Calculated properties

* Pd₃Zn₂Zr₂ (C2/m, no. 12): r²SCAN lightness in the CIE L*a*b* color space 75, CIELAB red-green coordinate a* 2, b* 2, C* 3
* Ca₃PdZn₈ (R-3m, no. 166): r²SCAN lightness in the CIE L*a*b* color space 89, CIELAB red-green coordinate a* -3, b* 7, C* 8
* Y3Rh7Cu2 (R-3m): r²SCAN lightness in the CIE L*a*b* color space 84, CIELAB red-green coordinate a* 0.00, b* 4, C* 4
* Cu₄IrZr (F-43m, no. 216): r²SCAN lightness in the CIE L*a*b* color space 78, CIELAB red-green coordinate a* -4, b* -6, C* 8